First-principles data

According to HSE06-D3(BJ)//r2SCAN+rVV10, the etch step (*Si)2(*SiH)SiF + HF(g) + HF(g) → (*Si)2SiF2 + *SiH2 + HF(g) (HF breaking the Si-Si dimer bond, with a second HF as the proton's relay) on H-terminated Si(100)-(2×1), one H per dimer atom (simulation cell with a 1.18 nm² cross-section parallel to the surface) (remark: not checked against measurements; a better way to the gas may need less; other bonds change too; the product probably lies well above its usual form) has a desorption energy of the gaseous product of 0.34 eV.
At the HSE06-D3(BJ)//r2SCAN+rVV10 level, the etch step (*N)2(*NH)SiF + HF(g) + HF(g) → (*N)(*NH)SiF2 + *NH + HF(g) (HF breaking the Si-N back bond (to *N), with a second HF as the proton's relay) on β-Si3N4(0001) surface with 6.0 OH groups and 6.0 NH groups per nm² (computational cell spanning 1.50 nm² in the surface plane) (remark: not checked against measurements; a better way to the gas may need less; the surface is metastable, as it has a lower form) shows a desorption energy of the gaseous product of 0.22 eV.
According to r2SCAN+rVV10, the reaction O-H* + SiH3(NiPr2) → O-SiH3* + HNiPr2 (first ligand exchange) on 2×1-reconstructed Ge(100) with OH and H sharing each dimer and no alternation of the OH side along the row (cell cross-section 1.28 nm² parallel to the surface) (remark: not checked against measurements; includes a rearrangement after desorption; the by-product is still bonded) has a desorption energy of the gaseous product of -0.10 eV.
At the RPBE//r2SCAN+rVV10 level, the etch step (*O)SiF3 + HBr(g) → *OH + SiBrF3(g) (HBr breaking the last Si-O back bond; once the site has reacted with 2 HF) on amorphous SiO2 with a surface OH density of 4.1 nm⁻² (at the Si atom initially coordinated to three F at 1.56, 1.57 and 1.57 Å and one O at 1.60 Å, breaking the 1.60 Å bond, 1.45 nm² supercell) (remark: not checked against measurements; a better way to the gas may need less; one patch of a glass that a learned potential made; one site of one small amorphous model; the surface is metastable, as it has a lower form) shows a desorption energy of the gaseous product of -0.06 eV.
According to ωB97M-V//r2SCAN+rVV10 with a CCSD(T) cluster correction, the reaction H* + H* → H2(g) (recombinative desorption; both atoms leave one Ge atom) with both atoms from the first of two neighbouring top atoms that aren't dimerised (GeH-H and GeH-H) on H-covered Si(001)-2×1, with its top layer of Ge (cell cross-section 2.36 nm² parallel to the surface) (remark: not checked against measurements; includes a rearrangement after desorption) has a desorption energy of the gaseous product of -0.20 eV.
At the HSE06-D3(BJ)//r2SCAN+rVV10 level, the etch step *Zn + *OH + HBr(g) → *Zn-Br + H2O(g) (HBr turning OH into H2O) on hydroxylated wurtzite ZnO(0001), with 5.6 bridging OH per nm² (1.08 nm² cell) (remark: not checked against measurements; a better way to the gas may need less; the polar slab has an unscreened field) shows a desorption energy of the gaseous product of 1.09 eV.
At the rev-vdW-DF2//r2SCAN+rVV10 level, the ligand transfer F* + SiHCl(CH3)2 → Cl* + SiHF(CH3)2, which hands Cl to a top La atom (originally bonded to 9 F) on LaF3(0001) (1.33 nm² cell) (remark: not checked against measurements; includes a rearrangement after desorption) shows a desorption energy of the gaseous product of -0.30 eV.
At the rev-vdW-DF2//r2SCAN+rVV10 level, the etch step *NH2 + *NH → *N + NH3(g) (NH3 forming from NH2 and a neighbouring NH; once the site has reacted with 3 HF) on clean GaN(10-10) surface (computational cell spanning 0.99 nm² in the surface plane) (remark: not checked against measurements; a better way to the gas may need less) shows a desorption energy of the gaseous product of 1.73 eV.
According to HSE06-D3(BJ)//r2SCAN+rVV10, the etch step *Zr + *OH + HF(g) → *Zr-F + H2O(g) (HF turning OH into H2O; once the site has reacted with 1 HF) on bare (001) surface of monoclinic ZrO2 (simulation cell with a 1.07 nm² cross-section parallel to the surface) (remark: not checked against measurements; a better way to the gas may need less; the surface is metastable, as it has a lower form) has a desorption energy of the gaseous product of 1.72 eV.
According to r2SCAN+rVV10, the etch step *RuO2 + *F → RuO2F(g) (the Ru is an adatom, and takes F from the terrace) on Ru(0001) with 4.0 F per nm² on its terrace (1.01 nm² cell) (remark: not checked against measurements; a structure isn't fully relaxed; the open-shell product is less sure) has a desorption energy of the gaseous product of 4.33 eV.
At the r2SCAN+rVV10 level, the etch step *ReF3 + *F → ReF4(g) (the Re is an adatom, and takes F from the terrace) on Re(0001) with a terrace F coverage of 3.8 nm⁻² (simulation cell with a 1.05 nm² cross-section parallel to the surface) (remark: not checked against measurements; the open-shell product is less sure; the path was followed in a higher electronic state) shows a desorption energy of the gaseous product of 4.07 eV.
At the RPBE//r2SCAN+rVV10 level, the reaction O-H* + Ta(NMe2)5 → O-Ta(NMe2)4* + HNMe2 (first ligand exchange) on hydroxylated α-Al2O3(0001) with 15.3 bridging OH/nm² (cell cross-section 1.37 nm² parallel to the surface) (remark: not checked against measurements; includes a rearrangement after desorption; other bonds change too) shows a desorption energy of the gaseous product of -1.51 eV.